Simulation summary

## Hf4CO2N (P4/mmm)
r²SCAN results
crystallographic density Dx: 13.72 g cm⁻³
average distance from each atom to its closest neighbor: 2.257 Å
lattice parameter a: 3.212 Å
cell length c: 18.11 Å
avg. NN distance at the Hf site (6 neighbors): 2.269 Å

## TiCo3 (No. 139)
r²SCAN results
remark: doubtful
crystallographic density Dx: 7.890 g cm⁻³
average distance from each atom to its closest neighbor: 2.508 Å
lattice parameter a: 3.546 Å
cell length c: 7.519 Å
avg. NN distance at the Co site (12 neighbors): 2.559 Å

## TlNbO4 (No. 13)
HSE06 results
crystallographic density Dx: 7.872 g cm⁻³
average distance from each atom to its closest neighbor: 1.954 Å
lattice parameter a: 4.969 Å
unit cell dimension b: 5.901 Å
cell length c: 5.201 Å
lattice parameter β (conventional cell): 91.84 deg

## FeV2S6 (No. 12)
rev-vdW-DF2 results
crystallographic density Dx: 3.850 g cm⁻³
average distance from each atom to its closest neighbor: 2.266 Å
lattice parameter a: 14.78 Å
unit cell dimension b: 3.167 Å
cell length c: 6.915 Å
lattice parameter β (conventional cell): 111.1 deg

## CsRbZnFeH6 (No. 156)
HSE06 results
crystallographic density Dx: 3.825 g cm⁻³
average distance from each atom to its closest neighbor: 1.937 Å
lattice parameter a: 6.119 Å
cell length c: 4.628 Å
avg. NN distance at the Zn site (6 neighbors): 1.934 Å

## Ti15Al6Bi2As (Fmmm)
r²SCAN results
crystallographic density Dx: 5.634 g cm⁻³
average distance from each atom to its closest neighbor: 2.782 Å
lattice parameter a: 5.710 Å
unit cell dimension b: 16.55 Å
cell length c: 17.13 Å
avg. NN distance at the Al site (12 neighbors): 2.831 Å

## KBaHgBi (No. 216)
HSE06 results
crystallographic density Dx: 6.458 g cm⁻³
average distance from each atom to its closest neighbor: 3.658 Å
lattice parameter a: 8.447 Å
avg. NN distance at the K site (8 neighbors): 3.658 Å

## Ta12AlSi5C6 (P-62m)
r²SCAN results
crystallographic density Dx: 12.07 g cm⁻³
average distance from each atom to its closest neighbor: 2.304 Å
lattice parameter a: 5.518 Å
cell length c: 12.58 Å
avg. NN distance at the Ta site (3 neighbors): 2.198 Å

## Ni2CoAgIn2 (No. 38)
r²SCAN results
crystallographic density Dx: 8.192 g cm⁻³
average distance from each atom to its closest neighbor: 2.520 Å
lattice parameter a: 4.190 Å
unit cell dimension b: 5.490 Å
cell length c: 9.057 Å
avg. NN distance at the Co site (10 neighbors): 2.771 Å

## carbon dioxide (No. 60)
r2SCAN+rVV10 results
crystallographic density Dx: 1.771 g cm⁻³
average distance from each atom to its closest neighbor: 1.161 Å
cell length c: 5.653 Å
shortest interatomic distance involving C: 1.161 Å
experiment: CO2 (solid, Pa-3): density 1.6 g/cm³

## ScAlN2 (No. 12)
r²SCAN results
crystallographic density Dx: 4.168 g cm⁻³
average distance from each atom to its closest neighbor: 2.095 Å
lattice parameter a: 10.06 Å
unit cell dimension b: 3.032 Å
cell length c: 5.292 Å
lattice parameter β (conventional cell): 99.58 deg

## ZrTaAu8 (No. 83)
r²SCAN results
crystallographic density Dx: 17.37 g cm⁻³
average distance from each atom to its closest neighbor: 2.851 Å
lattice parameter a: 6.474 Å
cell length c: 4.214 Å
avg. NN distance at the Zr site (12 neighbors): 2.932 Å